Calculated properties

| formula | symmetry | system | functional | calculated band gap [eV] |
|---|---|---|---|---|
| CsRbPdH4 | I-4m2 | - | B1WC | 3.78 |
| trigonal Ta2W2S7Te | P3m1, no. 156 | - | DFT-LDA | 0.00 |
| rhombohedral KMoBr6 | R-3m, no. 166 | constrained to the RbMoBr6 lattice | PBEsol+DMFT | 0.00 |
| tetragonal Nb2MoGe2 | P4/mbm, no. 127 | - | rMS-RPBEl | 0.00 |
| Au6Al | R-3 | at 5 GPa | AM05 | 0.00 |
| C20H16Br2 | P-1 | -0.75% biaxial strain in the (001) plane | r2SCAN+D3(BJ) | 3.23 |
| tetragonal Sc3CuO | P4/mbm, no. 127 | - | sX-LDA | 0.00 |
| Mg3ZnSTeSe2 | Amm2 | - | HSE06 hybrid DFT | 1.84 |